Calculated properties

Crystal	Space group	Theory	Isochoric specific heat at 298 K [J/(g K)]
orthorhombic Mg(NH₃)₂Cl₂	Imma	r²SCAN+rVV10	1.17
La3FeSiS7	P63	r2SCAN	0.374
CrVO4-type VPO₄	-	r²SCAN+U	0.651
monoclinic Pr₂Te₄O₁₁	C2/c	r2SCAN	0.348
double perovskite Y₂NiMnO₆	-	r²SCAN+U	0.495
cubic Sr₃NF₃	Pm3̄m	r2SCAN	0.479
CuBSeS	Cc	r2SCAN	0.440
SrCaSe2	R-3m	r²SCAN+rVV10	0.336